First-principles data

1. V2PdAuS4 (space group P-3m1), Mn_V, sublattice concentration 1/8: DFT (r2SCAN) ΔE_sub 1.98 eV
2. Ba2CuO3 (space group Immm), Y_Ba, sublattice concentration 1/10: hybrid DFT (HSE06) (remark: doubtful: a missing or small moment may come from starting with too little spin, or none) ΔE_sub -2.56 eV
3. Hf5AgSn3 (space group P63/mcm), Y substituting for Hf (7-fold site), 1 in 20: PET-OMat-S (machine-learned potential) ΔE_sub -0.43 eV
4. La4PdAg3 (space group P4/mmm), Zn_Pd, sublattice concentration 1/4: r2SCAN+SOC (remark: doubtful: it includes the strain energy of another functional's geometry) ΔE_sub 0.83 eV
5. MnFeCo3Ni3 (space group Pmmm), Mg substituting for Mn, 1 in 4: DFT-PBEsol ΔE_sub 0.47 eV
6. MgZn3Sn2O8 (space group C2/m), N_O (next to 1 Mg, 2 Sn and 1 Zn), sublattice concentration 1/16: DFT (r2SCAN) ΔE_sub 4.97 eV
7. Pd7BiAs2 (space group Fmmm), Au_Pd (4-fold site), sublattice concentration 1/21: BEEF-vdW (remark: doubtful: it includes the strain energy of another functional's geometry) ΔE_sub 1.04 eV
8. Y4Cu2ZnGa (space group R-3m), Pb_Ga, sublattice concentration 1/4: DFT (r2SCAN) ΔE_sub 0.12 eV
9. C15 TaV2, Ru_V, sublattice concentration 1/16: hybrid DFT (HSE06) ΔE_sub -2.55 eV
10. Cd5ZnSe5Te (space group P1), As substituting for Se (site 2 of 5), 1 in 10: vdW-DF3-opt1 (remark: doubtful: it includes the strain energy of another functional's geometry) ΔE_sub 1.88 eV
11. Rb2Cu2STe (space group Amm2), N_S, sublattice concentration 1/6: MACE-MPA-0 (machine-learned potential) ΔE_sub 3.43 eV
12. LuPdAs (space group P31m), Ni_Pd, sublattice concentration 1/9: TM (remark: doubtful: it includes the strain energy of another functional's geometry) ΔE_sub 0.60 eV
13. scheelite-type CaMoO4 (space group I41/a), Zn substituting for Mo, 1 in 4: DFT (r2SCAN) ΔE_sub 10.55 eV
14. Sc2RuAgC (space group P4/mmm), N substituting for C, 1 in 6: hybrid DFT (HSE06) ΔE_sub -1.76 eV
15. CdZn3Se2Te2 (space group Pmm2), As substituting for Se (next to 4 Zn), 1 in 8: optB86b-vdW (remark: doubtful: it includes the strain energy of another functional's geometry) ΔE_sub 1.73 eV
16. NbW3S5Te3 (space group P3m1), Cl substituting for Te (site 1 of 3), 1 in 12: DFT (r2SCAN) (remark: doubtful: it includes the strain energy of another functional's geometry) ΔE_sub -0.51 eV
17. LaPdGa5 (space group P4/mmm), Sr_La, sublattice concentration 1/4: SOGGA (remark: doubtful: it includes the strain energy of another functional's geometry) ΔE_sub 1.15 eV
18. hexagonal Co3N, As_N, sublattice concentration 1/6: DFT-PBEsol ΔE_sub 2.31 eV
19. ordered WS0.25Te1.75 (space group P1), Mo_W (site 1 of 4), sublattice concentration 1/8: optB88-vdW ΔE_sub -0.55 eV
20. Y4SiGeS2 (space group I-4m2), Bi_Ge, sublattice concentration 1/4: PET-MAD-S 1.6 (machine-learned potential) ΔE_sub 0.18 eV
21. Ru2PtNiAl4 (space group P4mm), In substituting for Ru (14-fold site), 1 in 8: rev-vdW-DF2 (remark: doubtful: it includes the strain energy of another functional's geometry) ΔE_sub 1.83 eV
22. Na2In2SiS6 (space group Cc), I substituting for S (site 1 of 6), 1 in 24: DFT (LDA) (remark: doubtful: it includes the strain energy of another functional's geometry) ΔE_sub 1.31 eV
23. Cu6InO8 (space group I4/mmm), N_O, sublattice concentration 1/16: MACE-MPA-0 (machine-learned potential) ΔE_sub 3.21 eV
24. Ag2In2GeSe6 (space group Cc), Bi substituting for Ge, 1 in 4: DFT-PBEsol ΔE_sub 1.53 eV
25. Mg2Sn2P3As (space group C2), Ag_Mg, sublattice concentration 1/12: hybrid DFT (HSE06) ΔE_sub 2.51 eV
26. Zr2Ti2VN5 (space group R-3m), Sn_Zr, sublattice concentration 1/8: r2SCAN+SOC (remark: doubtful: the cells may differ in a second way, such as a distortion that only some of them made, so their differences needn't come from the stated change) ΔE_sub 6.49 eV
27. Al5BN3As3 (space group P3m1), C_N (site 1 of 3), sublattice concentration 1/12: DFT (r2SCAN) (remark: doubtful) ΔE_sub 1.14 eV
28. stannite Cu2HgGeS4, Pt_Cu, sublattice concentration 1/8: DFT (r2SCAN) ΔE_sub 1.75 eV
29. Mg2LaZn3 (space group P6/mmm), Cu substituting for Mg, 1 in 12: vdW-DF-C09 (remark: doubtful: it includes the strain energy of another functional's geometry) ΔE_sub -0.26 eV
30. ferroelectric RbH2PO4, N_O (next to 1 H and 1 P), sublattice concentration 1/16: DFT (r2SCAN) ΔE_sub 4.70 eV
31. anti-CdI2-type Ti2O (space group P-3m1), B_O, sublattice concentration 1/9: DFT-PBEsol ΔE_sub 4.66 eV
32. Ca2Pd3Sb (space group P63/mmc), Sn_Sb, sublattice concentration 1/6: PET-OMAD-S (machine-learned potential) ΔE_sub 0.20 eV